hafnium zirconate (P-1), B_O defect, ordered alloy, Wyckoff position 2i with 1 Hf, 2 Zr and 1 O neighbors at an average distance of 2.20 Å / DD-RSH-CAM / distance from the B atom to its nearest neighbour, O (charge +5) 1.44 Å / displacement of the B atom from the lattice site (charge +5) 2.06 Å / distance from the B atom to its nearest neighbour, O (charge +3) 1.47 Å / displacement of the B atom from the lattice site (charge +3) 1.36 Å / distance from the B atom to its nearest neighbour, O (charge +1) 1.51 Å / displacement of the B atom from the lattice site (charge +1) 1.44 Å
rhombohedral barium metatitanate (R3m), B_Ba defect / r2SCAN meta-GGA (remark: this charge state isn't settled) / distance from the B atom to its nearest neighbour, O (charge 0) 1.39 Å / displacement of the B atom from the lattice site (charge 0) 1.72 Å